Computed values

Task: estimate the r2SCAN result for a Ga atom (bonded to 4 O; 3.70 Å from the defect) at an O vacancy (charge +2; the missing O was bonded to 1 Ga and 2 Zn; nearest metals Ga at 2.0 Å, Ga at 3.0 Å, Zn at 3.0 Å, Zn at 3.0 Å and Ga at 3.1 Å) in amorphous InGaZnO4 (cooled at 270 K/ps) (remark: not checked against measurements; a learned potential made the glass; includes a lasting rearrangement of the glass; without the cell's charged background, about 0.2 eV higher per unit of positive charge; with the core hole its sign may differ).
Answer: initial-state chemical shift of the Ga 1s binding energy from its mean in the defect-free film 0.14 eV and initial-state chemical shift of the Ga 1s XPS binding energy from the same atom's defect-free value 0.26 eV